Computed values

At the DFT (PBEsol) level, ordered Zr₀.₂Ti₀.₈N [R3̄m] (under biaxial strain of +1.6% in the (0001) plane) shows a near-Fermi-level density of states (DOS, window half-width ≈ 0.2 eV) of 0.392 states/eV per atom.
At the DFT (r2SCAN) level, LaAgSb₂ [P4/nmm] (under biaxial strain of +1.2% in the (100) plane) (remark: doubtful) shows a near-Fermi-level density of states (DOS, window half-width ≈ 0.2 eV) of 0.193 states/eV per atom.
According to DFT (PBE), Na₂H [P3̄m1] has a near-Fermi-level density of states (DOS, window half-width ≈ 0.2 eV) of 0.171 states/eV per atom and a ⟨vF⟩ of 7.716 10⁵ m/s.
According to DFT (LDA), Ge₂Ga₂Se₅ [P3̄m1] (6 GPa) has a near-Fermi-level density of states (DOS, window half-width ≈ 0.2 eV) of 0.205 states/eV per atom.
At the r²SCAN+rVV10 level, Ta₅TiN₃ [Cm] shows a near-Fermi-level density of states (DOS, window half-width ≈ 0.2 eV) of 0.294 states/eV per atom.
At the rSCAN level, TiIrCo₂ [P4/mmm] shows a near-Fermi-level density of states (DOS, window half-width ≈ 0.2 eV) of 0.962 states/eV per atom and a ⟨vF⟩ of 3.218 10⁵ m/s.
According to DFT (r2SCAN), TaNb2VC2 [Cm] has a near-Fermi-level density of states (DOS, window half-width ≈ 0.2 eV) of 0.318 states/eV per atom.
According to rev-vdW-DF2, 2H-tantalum(IV) sulfide has a near-Fermi-level density of states (DOS, window half-width ≈ 0.2 eV) of 0.760 states/eV per atom.